First-principles data

Calculations on V_O defect in the interface region of a-Al₂O₃ on a-SiO₂ (at a depth of 0.5 Å in amorphous Al₂O₃ from interface 2) with DFT (r2SCAN) (remark: one site in one model; shallow levels aren't counted; includes a wider rearrangement of the stack; a lower structure may be missing) yield a lowest-formation-energy charge state with the Fermi level at the valence band edge of amorphous Al₂O₃ of 2 e and a q at EF = E_CBM of amorphous Al₂O₃ of 0.00 e.